Simulation summary

Formula	System	Functional	Remark	Energy of reaction for the conversion [eV]
bare CoO(100)	reaction Co* + Ga(CH3)3(g) → [1 Ga in Co's place, with 1 CH3 adsorbed]* + Co(CH3)2(g) at a top Co atom (originally bonded to 5 O), 1.42 nm² cell	HSE06-D3(BJ)//r2SCAN+rVV10	not checked against measurements	1.59
a-SiO2, 1.4 free OH per square nanometre	reaction Si* + NbCl5(g) → [1 Nb in Si's place, with 1 Cl adsorbed]* + SiCl4(g) at a top Si atom (originally bonded to 4 O), in-plane supercell area: 1.45 nm2	rev-vdW-DF2//r2SCAN+rVV10	not checked against measurements; a state may be metastable; one patch of a glass that a learned potential made; the site is in a strained three-membered ring; the surface is metastable, as it has a lower form	0.01
clean (110) facet of rutile-structured TiO2	reaction Ti* + TaF5(g) → [1 Ta in Ti's place, with 1 F adsorbed]* + TiF4(g) at a top Ti atom (originally bonded to 5 O), in-plane supercell area: 1.15 nm2	rev-vdW-DF2//r2SCAN+rVV10	not checked against measurements; sensitive to the slab's thickness	-0.68